crystal  space group  theory  remark  ΔEf [eV per atom]  lab value
Ir4As4Se3S  R3  PBEsol  -  -0.56  -
Mo3Ru2Ni  P-6m2  OFR2  -  0.11  -
TiN  P6_3/mmc  HSE06  doubtful: it includes the strain energy of another functional's geometry  -1.75  TiN (face-centred cubic, Fm-3m): formation enthalpy -336.6 kJ/mol (298 K)
LiTiPdTl  F-43m  r2SCAN  -  -0.33  -
ordered In0.2Al0.8P0.4Sb0.6  Cm  HSE06  -  -0.38  -
IrWO4  I41md  PBEsol  -  -1.39  -
FeIr2Mg3  P4/mmm  PBEsol  not the ground state  -0.01  -
LuIn2Ga2N5  Imm2  PET-MAD-S 1.6+D3(BJ) (machine-learned potential)  -  -0.64  -
SrZnGa2O5  C2  SevenNet-0+D3(BJ) (machine-learned potential)  -  -1.99  -
Mn2HfGeN4  Cm  PBEsol  not the ground state; doubtful: two programs disagree under PBEsol  -0.11  -
SrCaI3Br  C2/m  r²SCAN+D3(BJ)  -  -2.25  -
PtRhAl2  I4/mmm  HSE06  doubtful: it includes the strain energy of another functional's geometry  -1.23  -
AgCuMgSiTe4  I-4  r²SCAN+rVV10  -  -0.30  -
kesterite Cu2CdGeS4  I-4  PET-OMat-S (machine-learned potential)  -  -0.40  -
Ti3Ir2Ga3  P-62m  r²SCAN+rVV10  -  -0.72  -
In2Ga2NSb3  P3m1  LAK  doubtful: it includes the strain energy of another functional's geometry  -0.01  -